First-principles data

Task: estimate the PET-OMat-S (machine-learned potential) result for Fe6ScGe4 (R-3m, rhombohedral) (remark: not the ground state).
Answer: formation energy -0.26 eV per atom

Task: estimate the mBEEF result for Au2MgCa (R-3m, rhombohedral) (remark: doubtful: it includes the strain energy of another functional's geometry).
Answer: formation energy -0.78 eV per atom

Q: What does WC give for copper(II) tantalate (CuTa2O6) (P-1, triclinic) (remark: doubtful: it includes the strain energy of another functional's geometry)?
A: The formation energy is -2.32 eV per atom.

Q: What does GGA-PBEsol give for Al2Ga3As3PSb (C2, monoclinic)?
A: The formation energy is -0.30 eV per atom.

Q: What does MACE-MPA-0 (machine-learned potential) give for Sc5SiSe2S3 (C2/m, monoclinic)?
A: The formation energy is -1.62 eV per atom.

Q: What does mBEEF give for NiAu4 (I4/m) (remark: doubtful: it includes the strain energy of another functional's geometry)?
A: The formation energy is 0.05 eV per atom.

Q: What does TM give for Zn3BeTe4 (I-42m, tetragonal) (remark: doubtful: it includes the strain energy of another functional's geometry)?
A: The formation energy is -0.33 eV per atom.

Task: estimate the GGA-PBEsol result for Al2Ti6C (Fm-3m, cubic).
Answer: formation energy -0.44 eV per atom

Task: estimate the PET-OMAD-S (machine-learned potential) result for Zr5TiSi4 (P4/m).
Answer: formation energy -0.94 eV per atom

Q: What does r2SCAN meta-GGA give for InGa5Al2N2P6 (Cm)?
A: The formation energy is -0.37 eV per atom.

Task: estimate the GGA-PBEsol result for Bi2MgBa (P4/nmm, tetragonal).
Answer: formation energy -0.68 eV per atom

Q: What does GGA-PBEsol give for TlHg2CsTe3Se (P1, triclinic)?
A: The formation energy is -0.32 eV per atom.

Task: estimate the r2SCAN meta-GGA result for La2SnO (P4/nmm).
Answer: formation energy -2.09 eV per atom

Task: estimate the PET-OMat-S (machine-learned potential) result for W3NbS8 (R-3m, rhombohedral) (remark: doubtful: it includes the strain energy of another functional's geometry).
Answer: formation energy -0.64 eV per atom

Q: What does DFT-LDA give for TaPt2S3Se3 (Cm) (remark: doubtful: it includes the strain energy of another functional's geometry)?
A: The formation energy is -0.57 eV per atom.

Q: What does GGA-PBEsol give for SnGeSi2O8 (P1, triclinic)?
A: The formation energy is -2.20 eV per atom.